interstitial H close to the interface of Al₂O₃ on the In-terminated (001) surface of InP, 0.7 Å into the amorphous Al2O3 from interface 2, the lower cation-terminated (001) face of InP against Al2O3, bonded to 1 O at charge +1, bonded to 1 In at charge -1
functional: TASK
remark: one site in one model; includes a wider rearrangement of the stack; the H stays a proton, with its electrons on the stack's own atoms; its depth differs with its charge; the same calculation in HSE06 missed its lab check
spacing of the (q/q−1) and (q+1/q) charge transition levels, U_eff = ε(q/q−1) − ε(q+1/q), at q = 0: -1.57 eV

amorphous phase of In-Ga-Zn-O with 3:1:1 cation stoichiometry, O atom (bonded to 2 In and 1 Ga; 3.29 Å from the defect) at interstitial H (charge -1; as H on metal; nearest metals Zn at 1.6 Å, In at 2.0 Å, In at 2.7 Å, Ga at 3.1 Å and In at 3.4 Å)
functional: HSE06 on r²SCAN geometries
remark: such values missed their lab check; a learned potential made the glass; usually not the lowest form at this charge
¹⁷O quadrupolar coupling constant C_Q: 5.78 MHz

N₂H₄* → 2 NH₂* on acac-precovered Mo(321) (1.8 acac/nm²), 1.67 nm² cell, acac: acetylacetonate
functional: rev-vdW-DF2
remark: this method missed its lab check on clean surfaces' barriers; the layer has a lower arrangement that the search missed; any barrier to entering the layer is left out
ETS relative to the gas-phase reactant: -1.61 eV

a-Hf₂Si₂O₅N₂, reaction Hf-O + HBr → Hf-Br + H-O of one molecule with one Hf-O bond, at one 2.02 Å bond picked for a low transition state, with the attacked Hf bonded to 3 O and 2 N, and the leaving O to 1 Si and 1 Hf at an angle of 104° to the bond, before the molecule comes
functional: r²SCAN+rVV10
remark: a learned potential made the glass
net charge on the attacked Hf by Bader partitioning: 2.54 e
QTAIM charge of the leaving O atom: -1.48 e